Computed values

1. InGaSeTe (P3m1), 2D sheet, 3 layers thick: PBE+D3(BJ) (remark: doubtful) electron affinity 4.74 eV
2. rock-salt BaTe (Fm-3m), (110) surface, 7.5 Å film: HSE06 electron affinity 2.47 eV; vs experiment: BaTe (cubic, Fm-3m): electron affinity = 1.43 eV (298 K)
3. In4Ga2Se5S (Cm), 2D sheet, 1-layer slab: LDA (remark: doubtful) electron affinity 4.58 eV
4. MgZnSSe (P3m1), (11-20) surface plane, 10.1-Å-thick slab: LDA electron affinity 3.90 eV
5. HfSnS4 (Imma), (110) surface, 10.4 Å film: r2SCAN electron affinity 5.03 eV
6. PbHfS3 (Pnma), (010) surface plane, 5.7-Å-thick slab: HSE06@PBE electron affinity 3.66 eV
7. Ta2AsP, thin film exposing the (11-20) face, ca. 10 Å thick, outermost arsenic exchanged for antimony: vdW-DF-cx electron affinity 4.32 eV
8. wurtzite ZnS (P63mc), (10-10) surface plane, 13.1-Å-thick slab: WC electron affinity 3.63 eV; vs experiment: ZnS (phase not stated): electron affinity = 3.9 eV (300 K)
9. zinc blende BeTe, (110) surface plane, 11.9-Å-thick slab: LAK electron affinity 3.17 eV
10. BaSeO3 (P21/m), (010) surface, 5.6 Å film: HSE06@PBE electron affinity 1.45 eV
11. CuPt-ordered Ga2AsSb (R3m), (11-20) surface, 4.2 Å film: revPBE electron affinity 3.41 eV
12. Ga3Al2P3As2 (Imm2), (100) surface, 3.9 Å film: PBEsol electron affinity 3.77 eV
13. Zn2SSe (P63mc), (10-10) surface, 6.8 Å film: PBE+D3 electron affinity 4.08 eV
14. rutile (TiO2), (100) surface plane, 11.5-Å-thick slab: PBE electron affinity 5.66 eV; vs experiment: TiO2 (rutile, P42/mnm): electron affinity = 3.9 eV (approximate)
15. NaBiS2 (R-3m), (11-20) surface plane, 6.0-Å-thick slab: LDA electron affinity 4.30 eV
16. In2Ga2AlSb5 (R3m), (11-20) surface, 4.5 Å film: HSE06 electron affinity 3.57 eV
17. HfSnO4 (Cmmm), (010) surface plane, 13.6-Å-thick slab: HSE06@PBE electron affinity 5.07 eV
18. TaNbAsP (Imm2), (010) surface plane, 3.4-Å-thick slab: r2SCAN electron affinity 4.87 eV
19. PbSnTe2 (R-3m), (11-20) surface, 4.5 Å film: PBE electron affinity 3.71 eV
20. Pb6S5Se (C2/m), (100) surface, 12.8 Å film: r2SCAN electron affinity 3.31 eV
21. ReAg2Cl6 (R-3), 2D sheet, 1-layer slab: LDA electron affinity 5.95 eV
22. Al3As2Sb (I-4m2), (100) surface plane, 8.3-Å-thick slab: PBE electron affinity 4.16 eV
23. ThOSe (P4/nmm), (100) surface plane, 6.0-Å-thick slab: r2SCAN electron affinity 2.54 eV
24. GaAlN2 (P3m1), (11-20) surface plane, 6.3-Å-thick slab: revPBE electron affinity 3.25 eV
25. Si2CN4 (Aea2), (100) surface, 11.1 Å film: PBE0@PBE electron affinity 1.97 eV
26. Ga3P2As (Imm2), (010) surface plane, 11.8-Å-thick slab: HSE06@PBE electron affinity 3.87 eV
27. LiAsSe2 (C2/m), (110) surface plane, 10.9-Å-thick slab: optB86b-vdW electron affinity 4.69 eV
28. TiGe2O6 (C2), (001) surface plane, 17.3-Å-thick slab: PBEsol electron affinity 4.81 eV
29. hexagonal BaCl2, (10-10) surface plane, 6.9-Å-thick slab: PBE0@PBE electron affinity 1.46 eV
30. Si2CO2 (I-4m2), 2D sheet, 1-layer slab: PBE+D3(BJ) electron affinity 4.43 eV
31. Bi2InSbS2Te4, Bi_Te× (site 4 of 4) in a sheet, calculated in a cell of 20 atoms: LAK (remark: doubtful) electron affinity 4.81 eV
32. PbZnO2 (P21/m), (010) surface plane, 9.2-Å-thick slab: r2SCAN (remark: doubtful: the cells may differ in a second way, such as a distortion that only some of them made, so their differences needn't come from the stated change) electron affinity 2.62 eV